According to r²SCAN, migration of Cu atoms along the symmetric Σ7 [-111] tilt grain boundary on the (321) plane in fcc Rh (remark: this method missed its lab check; may depend on the cell's width) has an activation energy in the easiest direction minus the bulk's of -1.54 eV and an activation energy in the easiest direction minus the bulk's, plus the segregation energy of -1.73 eV. According to RPBE, W diffusion along the Σ7 (21-30)[0001] symmetric tilt grain boundary in hcp Ru (remark: the same calculation in r2SCAN missed its lab check; may depend on the cell's width) has an activation energy in the easiest direction minus the bulk's of -2.39 eV and an activation energy in the easiest direction minus the bulk's, plus the segregation energy of -2.69 eV.